Relaxed structures from a DFT study of the reaction Al(CH3CH(CH2)CH3)3* → Al(CH3CH(CH2)CH3)2* + CH3CH(CH2)CH3* on Al/Sc-terminated Al3Sc(111) precovered with 6.9 Br per nm²

They can include metastable forms and reference structures, such as a clean host or a free molecule. Learned potentials proposed many of the starting structures, and made any amorphous part.

A slab (Al84Br14Sc28), relaxed in rev-vdW-DF2 with the first 56 atoms held:
126
Lattice="15.3199 0 0 -7.66 13.2674 0 0 0 27.5" pbc="T T F"
Sc 0 0 6
Al 7.66 0 6
Al 2.736 0.948 6
Al 10.396 0.948 6
Sc 5.471 1.895 6
Al 13.131 1.895 6
Al 0.547 2.843 6
Al 8.207 2.843 6
Al 3.283 3.791 6
Sc 10.943 3.791 6
Al -1.641 4.738 6
Al 6.019 4.738 6
Sc 1.094 5.686 6
Al 8.754 5.686 6
Al -3.83 6.634 6
Al 3.83 6.634 6
Al -1.094 7.581 6
Sc 6.566 7.581 6
Al 1.641 8.529 6
Al 9.301 8.529 6
Sc -3.283 9.477 6
Al 4.377 9.477 6
Al -0.547 10.424 6
Al 7.113 10.424 6
Al -5.471 11.372 6
Sc 2.189 11.372 6
Al -2.736 12.32 6
Al 4.924 12.32 6
Al 6.019 0.316 8.364
Al 13.678 0.316 8.364
Al 1.094 1.264 8.364
Sc 8.754 1.264 8.364
Al 3.83 2.211 8.364
Al 11.49 2.211 8.364
Sc -1.094 3.159 8.364
Al 6.566 3.159 8.364
Al 1.641 4.107 8.364
Al 9.301 4.107 8.364
Sc 4.377 5.054 8.364
Al 12.037 5.054 8.364
Al -0.547 6.002 8.364
Al 7.113 6.002 8.364
Al 2.189 6.95 8.364
Sc 9.848 6.95 8.364
Al -2.736 7.897 8.364
Al 4.924 7.897 8.364
Sc 0 8.845 8.364
Al 7.66 8.845 8.364
Al -4.924 9.793 8.364
Al 2.736 9.793 8.364
Al -2.189 10.74 8.364
Sc 5.471 10.74 8.364
Al 0.547 11.688 8.364
Al 8.207 11.688 8.364
Sc -4.377 12.636 8.364
Al 3.283 12.636 8.364
Sc 12.027 0.668 10.696
Al 9.861 2.55 10.694
Al 12.569 3.485 10.691
Al 0.025 4.445 10.737
Sc -2.161 6.3 10.707
Al 5.491 6.321 10.697
Al 0.559 7.268 10.71
Al 8.206 7.276 10.677
Al 6.029 9.149 10.68
Al 1.127 10.126 10.703
Al -3.834 11.04 10.705
Al -6.035 12.951 10.707
Al 4.38 0.623 10.801
Al -0.525 1.582 10.77
Al 7.065 1.603 10.771
Sc 2.188 2.533 10.754
Al 4.926 3.465 10.82
Sc 7.676 4.435 10.815
Al 2.736 5.393 10.777
Al 10.403 5.389 10.78
Al -4.364 8.223 10.753
Sc 3.305 8.211 10.829
Al -1.629 9.167 10.779
Sc 8.743 10.099 10.825
Al 3.84 11.065 10.779
Sc -1.097 11.997 10.832
Al 6.568 12.016 10.779
Al 1.631 12.938 10.777
Al 2.702 0.858 12.972
Al 10.375 0.96 13.03
Al 13.167 1.934 13.033
Al -1.636 4.649 13.034
Al -3.81 6.665 12.993
Al -1.099 7.595 13.046
Al 1.517 8.578 12.985
Al -5.402 11.45 13.016
Al 4.933 12.335 12.978
Al 7.72 0.055 13.121
Al 8.253 2.737 13.065
Al 0.515 2.908 13.114
Sc 10.955 3.782 13.138
Al 3.266 3.863 13.092
Al 5.973 4.809 13.105
Al 8.796 5.77 13.14
Sc 6.584 7.575 13.111
Al 9.306 8.443 13.15
Al -0.501 10.355 13.124
Al -2.844 12.316 13.128
Sc 1.082 5.735 13.205
Al 3.905 6.598 13.183
Sc -3.29 9.457 13.224
Al 4.476 9.503 13.176
Al 7.036 10.403 13.171
Sc 2.229 11.367 13.246
Sc 15.315 0.002 13.256
Sc 5.411 1.897 13.352
Br 11.655 2.005 15.193
Br 6.991 3.256 15.221
Br -0.855 5.864 15.212
Br 0.187 1.787 15.339
Br 3.577 2.935 15.319
Br 10.055 5.222 15.288
Br 2.597 6.577 15.316
Br -5.024 9.222 15.326
Br -1.509 9.743 15.333
Br 1.061 12.677 15.341
Br 3.458 10.122 15.358
Br 7.479 11.533 15.355
Br -2.42 13.218 15.363
Br 6.636 7.492 15.618
